{"formula": "RbSnCl3", "sg": "R3c", "xc": "G₀W₀@r²SCAN", "theoretical difference between the direct and fundamental G0W0 band gaps without excitonic effects [eV]": 0.00}
{"formula": "chalcopyrite MgGeP2", "xc": "DFT (r2SCAN)", "average volume per atom [Å³/atom]": 22.1}
{"formula": "iron titanium oxide (FeTiO3)", "sg": "Cc, #9", "xc": "r²SCAN+U", "theoretical density [g/cm³]": 4.78, "E_compound − E_competing phases [meV/atom]": 25, "experiment": "FeTiO3 (ilmenite, R-3): density = 4.7 g/cm³ (specific gravity)"}
{"formula": "monteponite (CdO)", "xc": "hybrid DFT (HSE06)", "theoretical bandgap energy [eV]": 0.90, "experiment": "band gap = 0.84 eV (rocksalt, 300 K, indirect)"}
{"formula": "intermetallic FePd12Sn3", "sg": "P4/mmm, #123", "xc": "DFT (r2SCAN)", "K_0 [GPa]": 171}
{"formula": "Ag4TeSe2", "sg": "P1, #1", "xc": "G₀W₀@r²SCAN", "lowest direct QP gap from one-shot GW starting from r2SCAN [eV]": 1.02, "difference between the direct and fundamental band gaps (G0W0 from r2SCAN) [eV]": 0.14}
{"formula": "Fe3Al", "sg": "Fm-3m", "xc": "OFR2", "theoretical density [g/cm³]": 7.02, "D(E_F) [per eV per atom]": 0.78, "experiment": "density = 6.72 g/cm³"}
{"formula": "NaAgF2", "sg": "R-3m", "xc": "derived from AFQMC on cohesion (with the RPA's size correction)", "correlation contribution to E_coh [eV/atom]": 1.17}
{"formula": "cobalt germanide (Co2Ge)", "sg": "Pnma, #62", "case": "compare: mixture", "xc": "PBEsol against the same mixture relaxed again", "PBEsol energy relative to the mixture of competing phases [meV/atom]": -19}
{"formula": "Zn2SnSe4", "sg": "I-42m", "xc": "DFT (r2SCAN)", "average volume per atom [Å³/atom]": 25.8}
{"formula": "SbSiSe", "sg": "C2/m, #12", "xc": "diffusion Monte Carlo on cohesion (with LDA's fixed nodes, against r²SCAN+rVV10)", "change in cohesive energy on going from DFT to diffusion QMC [eV/atom]": -0.15}
{"formula": "ScTi3N4", "sg": "Cmmm", "xc": "r²SCAN+DMFT at 600 K", "minimum of the magnetic-ion character at the VBM and at the CBM (DMFT, 0 if gapless or if the gap is set by a wide band) [%]": 0.00}
{"formula": "Li4B2O5", "sg": "Pca21, #29", "xc": "r²SCAN+rVV10", "theoretical density [g/cm³]": 1.85, "E_compound − E_competing phases [meV/atom]": 110, "atomization energy per atom [eV/atom]": 5.42}
{"formula": "NaAg3O2", "sg": "Ibam", "xc": "DFT (r2SCAN)", "K_0 [GPa]": 69}
{"formula": "barium iridium nitride (Ba2IrN2)", "sg": "I4/mmm, #139", "xc": "DFT (r2SCAN)", "rigidity modulus [GPa]": 29, "Young's modulus [GPa]": 76}
{"formula": "cobalt niobium sulfide (CoNb3S6)", "sg": "P6322, #182", "xc": "r²SCAN+rVV10", "formation energy [eV/atom]": -1.23}
{"formula": "Na2CN2", "sg": "C2/m", "xc": "the RPA on formation and cohesion (on r²SCAN's orbitals)", "RPA formation energy [eV/atom]": -0.53, "RPA cohesive energy [eV/atom]": 4.26}
{"formula": "potassium lithium ruthenium hydride (K2LiRuH6)", "sg": "P-3m1, #164", "xc": "DFT (r2SCAN)", "theoretical density [g/cm³]": 2.23, "E_compound − E_competing phases [meV/atom]": 80, "atomization energy per atom [eV/atom]": 2.66}
{"formula": "titanium gallium antimonide (Ti5GaSb3)", "sg": "P63/mcm, #193", "case": "temperature: 300", "xc": "Boltzmann equation in r²SCAN", "mean relative phonon linewidth at 300 K (BTE, r2SCAN) [%]": 0.67, "ratio of coherence conductivity κ_c to total lattice thermal conductivity κ_L at 300 K (BTE with the r2SCAN functional) [%]": 4.23}
{"formula": "HgGeS", "sg": "P21/m", "case": "(10-3) surface", "xc": "r²SCAN+rVV10", "specific surface energy [J/m^2]": 0.29}
{"formula": "ordered CdTe0.2S0.8", "sg": "I-4m2, #119", "xc": "r²SCAN+rVV10", "rigidity modulus [GPa]": 15, "Young's modulus [GPa]": 41}
{"formula": "silver chromium oxide (AgCrO4)", "sg": "P-1, #2", "xc": "hybrid DFT (HSE06)", "remark": "the magnetic order is undecided", "maximum on-site magnetic moment [μB]": 0.50, "magnetisation μ_0M [T]": 0.00}
{"formula": "intermetallic Rb3AuPb4", "sg": "Pmmn, #59", "xc": "hybrid DFT (HSE06)", "theoretical bandgap energy [eV]": 0.66}
{"formula": "magnesium chromium titanium sulfide (Mg2Cr3TiS8)", "sg": "R-3m, #166", "xc": "DFT (r2SCAN)", "rigidity modulus [GPa]": 30, "Young's modulus [GPa]": 82}
{"formula": "radium bismuth molybdenum oxide (RaBi2Mo4O16)", "sg": "C2/c, #15", "xc": "hybrid DFT (HSE06)", "theoretical smallest direct band-gap energy E_g,dir [eV]": 3.95}
{"formula": "hexagonal V2N", "xc": "the RPA on the bulk modulus (on r²SCAN's orbitals)", "bulk modulus in the random-phase approximation [GPa]": 258}
{"formula": "intermetallic Y3ZnIn2 (01-11) surface", "sg": "P-3m1, #164", "xc": "DFT (r2SCAN)", "specific surface energy [J/m^2]": 1.11}
{"formula": "Rb2AlH4F", "sg": "P4/mmm, #123", "xc": "DFT (r2SCAN)", "K_0 [GPa]": 23}
{"formula": "Mg2SnF6", "sg": "P-31m", "xc": "DFT (r2SCAN)", "K_0 [GPa]": 75}
{"formula": "barium molybdenum oxide (Ba3Mo2O8)", "sg": "C2, #5", "xc": "the RPA on the spins' coupling (on r²SCAN+U's orbitals)", "RPA energy difference ΔE = E(AFM) − E(FM) [meV per magnetic atom]": -2}
{"formula": "Fe14AlGe", "sg": "Pm-3m", "xc": "DFT (r2SCAN)", "maximum on-site magnetic moment [μB]": 2.76, "magnetisation μ_0M [T]": 2.20, "abs(P(E_F)) [%]": 14, "FM stabilisation energy against the most favourable competing order [meV per magnetic atom]": 157}
{"formula": "sodium tin sulfide (NaSnS2)", "sg": "R-3m, #166", "xc": "the RPA on the volume (on PBEsol's orbitals)", "equilibrium volume V_0 within the random phase approximation (RPA) [Å³/atom]": 21.70}